Simulation summary

Within r2SCAN+D3(BJ), an atomically thin sheet of BiTeCl (space group P6_3mc) (3 ML) (remark: doubtful) is found to have an ionization potential of 4.43 eV.

A (010) film of TiSiO4 (about 9 Å thick (on the ordered crystal's own axes), with S for the outermost O) was studied in r2SCAN, where its ionization potential equals 6.78 eV.

An atomically thin sheet of ordered MoSe1.75S0.25 (space group R3m) (1-layer-thick film) was studied in HSEsol (remark: doubtful), where its ionization potential equals 5.72 eV.

A film, in (010) orientation, of SrYAuSe3 (~8 Å thick, indexed on the ordered crystal's axes, outermost Se replaced by S) was studied in rev-vdW-DF2, where its ionization potential equals 5.72 eV.

Within r2SCAN+D3(BJ), the CaAlSiN3(100) surface (space group P2_1) (film thickness 9.8 Å) is found to have an ionization potential of 3.85 eV.

Within r2SCAN, the Cs2TlAs(010) surface (space group P2_1/m) (film thickness 7.5 Å) is found to have an ionization potential of 2.44 eV.

A neutral Zr vacancy defect in a sheet of ZrSnS4 (36 atoms per supercell) was studied in PBEsol (remark: doubtful), where its ionization potential equals 6.31 eV.

Within PBEsol, the K2HgGeSe4(100) surface (space group I-42m) (film thickness 7.9 Å) is found to have an ionization potential of 5.61 eV.

Within r2SCAN, the ordered K0.5Na0.5C(010) surface (space group Pnma) (film thickness 10.9 Å) is found to have an ionization potential of 4.83 eV.

The (100) surface of Tl4InBr5 (space group I4/m) (20.7 Å film) was studied in LDA, where its ionization potential equals 5.49 eV.

An atomically thin sheet of W4MoS7Se3 (space group Cm) (2 ML) was studied in r2SCAN+D3(BJ) (remark: doubtful), where its ionization potential equals 5.56 eV.

the Sc2Se3(010) surface (space group P2_1/m) (film thickness 9.5 Å) was studied in LDA, where its ionization potential equals 5.92 eV.

the Ba2TlPCl2(11-20) surface (space group P-6m2) (film thickness 6.6 Å) was studied in PBE0@PBE, where its ionization potential equals 3.41 eV.

Within HSE12s, the Pd2TeSe6(11-20) surface (space group P-31m) (film thickness 6.7 Å) is found to have an ionization potential of 5.45 eV.

the AcZnPO(100) surface (space group P4/nmm) (film thickness 18.3 Å) was studied in r2SCAN, where its ionization potential equals 3.79 eV.

A film, in (010) orientation, of AcLaS4 (~8 Å thick, indexed on the ordered crystal's axes, outermost Ac replaced by Y) was studied in PBEsol, where its ionization potential equals 4.62 eV.

Within HSE06, the Al3B2P4As(010) surface (space group Cm) (film thickness 5.3 Å) is found to have an ionization potential of 5.70 eV.

Within HSE06, a neutral S vacancy defect (site 2 of 5) in a sheet of Sn4GeS5Se5 (30 atoms per supercell) (remark: doubtful) is found to have an ionization potential of 6.58 eV.

the Ca2V2O7(110) surface (space group C2/m) (film thickness 5.6 Å) was studied in r2SCAN, where its ionization potential equals 7.08 eV.

Within LDA, an atomically thin sheet of ZrF4 (space group Ccce) (2 ML) is found to have an ionization potential of 10.18 eV.

Within r2SCAN, the Cs2AgIrCl6(110) surface (space group Fm-3m) (film thickness 7.1 Å) is found to have an ionization potential of 5.71 eV.

the Ga4BNP4(010) surface (space group Cm) (film thickness 7.2 Å) was studied in WC, where its ionization potential equals 5.09 eV.

Within EV93, the GaAl2N3(10-10) surface (space group P31m) (film thickness 4.7 Å) is found to have an ionization potential of 4.87 eV.

the SnSi2Ge3(110) surface (space group Cmc2_1) (H-terminated 7.9 Å slab) was studied in LDA, where its ionization potential equals 4.56 eV.

Within r2SCAN, the GdO2(010) surface (space group C2/m) (film thickness 7.8 Å) is found to have an ionization potential of 4.30 eV.

Within HSE06, the CaYAuSn(110) surface (space group F-43m) (film thickness 5.2 Å) is found to have an ionization potential of 3.54 eV.

Within HISS, the (100) surface of Cd2SnSiP4 (space group I-4) (11.5 Å film) is found to have an ionization potential of 5.59 eV.

the KNaPdS2(010) surface (space group Cmc2_1) (film thickness 16.5 Å) was studied in r2SCAN, where its ionization potential equals 3.70 eV.

The (010) surface of CuHg2InSe4 (space group Cm) (8.4 Å film) was studied in PBEsol+D3, where its ionization potential equals 4.92 eV.

the KLi2AcBi2(11-20) surface (space group P-3m1) (film thickness 7.3 Å) was studied in r2SCAN, where its ionization potential equals 3.54 eV.

the RbAuC2(110) surface (space group P4/mmm) (film thickness 9.5 Å) was studied in r2SCAN, where its ionization potential equals 4.75 eV.

Within PBEsol, the Bi3AsS3(010) surface (space group P2_1/m) (film thickness 10.3 Å) is found to have an ionization potential of 4.72 eV.